crystal	symmetry	functional	opposite-spin valence band edge below the VBM [eV]	CBM offset between the two spin channels [eV]
triclinic NpP2BrO8	#2	r2SCAN meta-GGA	0.07	0.72
GdSbBr6	C2	r2SCAN+rVV10	0.01	0.54
monoclinic CeTlK2Br6	#14	r2SCAN+U	0.95	0.86
triclinic Co25Ba6S27	#2	r2SCAN meta-GGA	0.06	0.04
orthorhombic V2Ta2GaSe8	#44	r2SCAN meta-GGA	0.16	0.51
monoclinic VPuKO5	#15	r2SCAN+U	1.29	0.92
monoclinic Pm2CeK3Se6	#12	r2SCAN+rVV10	1.43	0.05
triclinic CrRb2CsF6	#2	r2SCAN+U	2.19	0.62
AcPaMo2O8	I-4	r2SCAN+U	1.87	0.15
monoclinic UKRb2Cl6	#12	r2SCAN+U	3.44	0.08
monoclinic Mn5MgI12	#12	r2SCAN+U+rVV10	0.16	0.15
rhombohedral Mn6Mg4TlO15	#155	r2SCAN+U	1.41	1.28
rhombohedral AmFrF6	#148	r2SCAN meta-GGA	1.17	1.59
cubic V2Cr2OF6	#227	r2SCAN+U	0.33	1.29
orthorhombic EuK2I4	#55	r2SCAN+rVV10	2.71	0.34
monoclinic MoVNbO6	#15	r2SCAN+U	2.04	1.05
C20H22CuO4	P-1	r2SCAN+rVV10	0.10	0.53
trigonal V2Li4F9	#165	r2SCAN+U	4.06	1.87
rhombohedral NiAgF6	#148	r2SCAN+U	0.24	0.00
rhombohedral IrTlF6	#148	r2SCAN meta-GGA	0.32	2.77
Sm2Co(SO4)2(TeO3)2	P-1	r2SCAN+U	0.07	0.38
orthorhombic PuCuSrS3	#63	r2SCAN meta-GGA	1.11	0.62
tetragonal Mn9Zn3O16	#115	r2SCAN+U	0.13	0.00
triclinic PuTlSiS4	#2	r2SCAN+rVV10	1.05	1.07
monoclinic MoHg3Te2F6	#12	r2SCAN+U+rVV10	1.22	0.21
rhombohedral Co2Fe3WP6O24	#146	r2SCAN+U	0.83	0.21
rhombohedral NiNaP3O9	#146	r2SCAN+U	0.02	0.60
melilite-type MnEu2Si2O7	-	r2SCAN+U	2.93	0.06
monoclinic UHgCs2Cl6	#11	r2SCAN+rVV10	0.95	0.82
rhombohedral FeNa2TeO6	#146	r2SCAN+U	0.94	1.27
monoclinic TiUF7	#4	r2SCAN+U	4.32	0.90
monoclinic CrAuI4	#15	r2SCAN+U+rVV10	0.09	1.71